Calculated properties

Compound	Case	Method	Remark	Result
Mo-site-doped 2H-MoSe₂ (P63/mmc) with an atomic ratio Zr/(Mo + Zr) of 4.17% (6.7×10²⁰ cm⁻³)	periodically doped bulk layered solid, neutral dopants, cell held at the pristine r2SCAN+rVV10 size and shape, no spin-orbit interaction	r²SCAN on r²SCAN+rVV10 geometries	not checked against measurements; the sampled k-points may miss some valleys	EV − EF (undoped host with the same number of holes in jellium) 0.399 eV
AlAs:Cd (F-43m, [Cd] = 1.4×10²¹ cm⁻³, 6.25% of the Al sublattice)	periodic neutral impurities, r2SCAN lattice of the undoped host, spin-orbit coupling neglected	TASK on r²SCAN geometries	not checked against measurements	depth of EF below the valence-band edge for rigid undoped-host bands with the same hole count 0.232 eV; rigid-band density of states at the Fermi level of the undoped host at the same hole concentration 8.8e+21 per eV per cm³
Se-site-doped 2H-WSe₂ (P63/mmc) with an atomic ratio P/(Se + P) of 1% (3.2×10²⁰ cm⁻³)	periodically doped bulk layered solid, neutral dopants, cell held at the pristine r2SCAN+rVV10 size and shape, no spin-orbit interaction	TASK on r²SCAN+rVV10 geometries	not checked against measurements	depth of EF below the valence-band edge for rigid undoped-host bands with the same hole count 0.210 eV; rigid-band density of states at the Fermi level of the undoped host at the same hole concentration 2.4e+21 per eV per cm³
ZnTe:Cu (F-43m, [Cu] = 1.1×10²¹ cm⁻³, 6.25% of the Zn sublattice)	without spin-orbit coupling, r2SCAN+rVV10 cell size and shape kept as before doping, periodically spaced neutral dopants	LAK on r²SCAN geometries	not checked against measurements	EV − EF (undoped host with the same number of holes in jellium) 0.251 eV
AlAs (F-43m) with Be on 3.12% of the Al sites (6.8×10²⁰ cm⁻³)	periodic array of neutral dopants, at the undoped r2SCAN lattice, no spin-orbit coupling	TASK on r²SCAN geometries	not checked against measurements	EV − EF (undoped host with the same number of holes in jellium) 0.145 eV
GaAlAs2 (P-4m2) with Zn on 6.25% of the Al sites (6.8×10²⁰ cm⁻³)	ordered alloy, periodic array of neutral dopants, at the undoped r2SCAN lattice, no spin-orbit coupling	DFT (r2SCAN)	not checked against measurements	depth of EF below the valence-band edge for rigid undoped-host bands with the same hole count 0.186 eV; rigid-band density of states at the Fermi level of the undoped host at the same hole concentration 5.9e+21 per eV per cm³
heavily Tl-doped Si₃Ge (P-4m2) with 2.08% substitution on the Si sublattice (7.5×10²⁰ cm⁻³)	ordered alloy, neutral dopant supercell, mm2 site bonded to 2 Si and 2 Ge, cell not relaxed after doping (undoped r2SCAN lattice), no spin-orbit	LAK on r²SCAN geometries	not checked against measurements; another form is close in energy, and other methods may prefer it	depth of EF below the valence-band edge for rigid undoped-host bands with the same hole count 0.279 eV; rigid-band density of states at the Fermi level of the undoped host at the same hole concentration 4.5e+21 per eV per cm³
Be-substituted AlP (F-43m, 3.12% Be occupancy on the Al site, 7.6×10²⁰ cm⁻³)	periodic neutral impurities, r2SCAN lattice of the undoped host, spin-orbit coupling neglected	LAK on r²SCAN geometries	not checked against measurements	Fermi level position below the valence band maximum 0.125 eV; conduction band minimum relative to the Fermi level 2.502 eV
Hg-substituted GaAs (F-43m, 1.56% Hg occupancy on the Ga site, 3.4×10²⁰ cm⁻³)	periodic neutral impurities, r2SCAN lattice of the undoped host, spin-orbit coupling neglected	LAK on r²SCAN geometries	not checked against measurements	Fermi level position below the valence band maximum 0.128 eV; conduction band minimum relative to the Fermi level 1.439 eV
Be-substituted BP (F-43m, 1.56% Be occupancy on the B site, 6.7×10²⁰ cm⁻³)	periodic neutral impurities, r2SCAN lattice of the undoped host, spin-orbit coupling neglected	DFT (r2SCAN)	not checked against measurements	Fermi level position below the valence band maximum 0.221 eV; conduction band minimum relative to the Fermi level 1.570 eV
Hg-substituted InSb (F-43m, 3.12% Hg occupancy on the In site, 4.5×10²⁰ cm⁻³)	without spin-orbit coupling, r2SCAN+rVV10 cell size and shape kept as before doping, periodically spaced neutral dopants	TASK on r²SCAN geometries	not checked against measurements	depth of EF below the valence-band edge for rigid undoped-host bands with the same hole count 0.210 eV; rigid-band density of states at the Fermi level of the undoped host at the same hole concentration 3.4e+21 per eV per cm³
Cd-substituted AlSb (F-43m, 3.12% Cd occupancy on the Al site, 5.4×10²⁰ cm⁻³)	without spin-orbit coupling, r2SCAN+rVV10 cell size and shape kept as before doping, periodically spaced neutral dopants	HSE06 on r²SCAN geometries	not checked against measurements	EV − EF (undoped host with the same number of holes in jellium) 0.180 eV
Ge (Fd-3m) doped with 1.56 at.% substitutional Mg (6.8×10²⁰ cm⁻³)	non-SOC calculation, ordered array of neutral impurities, host at its undoped r2SCAN lattice constants, conduction band edge defined at L	HSE06 on r²SCAN geometries	not checked against measurements	depth of EF below the valence-band edge for rigid undoped-host bands with the same hole count 0.489 eV; rigid-band density of states at the Fermi level of the undoped host at the same hole concentration 4.7e+21 per eV per cm³
c-BN:Mg (F-43m) with Mg_B on 6.25% of B sites, 5.3×10²¹ cm⁻³	periodic neutral impurities, r2SCAN lattice of the undoped host, spin-orbit coupling neglected	HSE06 on r²SCAN geometries	not checked against measurements; the band is ill-defined at some k-points; the Fermi level is uncertain	Fermi level position below the valence band maximum 0.366 eV; conduction band minimum relative to the Fermi level 5.741 eV
BP:Be (F-43m, [Be] = 1.3×10²¹ cm⁻³, 3.12% of the B sublattice)	periodic neutral impurities, r2SCAN lattice of the undoped host, spin-orbit coupling neglected	TASK on r²SCAN geometries	not checked against measurements	EV − EF (undoped host with the same number of holes in jellium) 0.404 eV
GaP:Cd (F-43m, [Cd] = 1.5×10²¹ cm⁻³, 6.25% of the Ga sublattice)	periodic neutral impurities, r2SCAN lattice of the undoped host, spin-orbit coupling neglected	LAK on r²SCAN geometries	not checked against measurements	Fermi level position below the valence band maximum 0.272 eV; conduction band minimum relative to the Fermi level 2.438 eV